DFT results

hybrid DFT (HSE06) run on 2H-aluminium nitride, C replacing Al, neutral, off-center C, 1 unpaired electron finished: C self-force constant along the softest principal axis = 3.8 eV/Å², intermediate principal value of the onsite force-constant tensor Φ_ii of the carbon atom = 34.0 eV/Å², largest eigenvalue of the on-site force-constant matrix of C = 35.3 eV/Å²
hybrid DFT (HSE06) run on zinc-blende InP [F-43m], C on P's site, charge -1 finished: on-site IFC of C (isotropic) = 13.2 eV/Å²
DFT (r2SCAN) run on B3 aluminium arsenide, C replacing Al, charge state -1 finished: on-site IFC of C (isotropic) = 8.1 eV/Å²
DFT-PBEsol run on c-boron nitride, C replacing B, q = -1, with off-site relaxation of the carbon atom finished: C self-force constant along the softest principal axis = 24.7 eV/Å², intermediate principal value of the onsite force-constant tensor Φ_ii of the carbon atom = 45.3 eV/Å², largest eigenvalue of the on-site force-constant matrix of C = 45.8 eV/Å²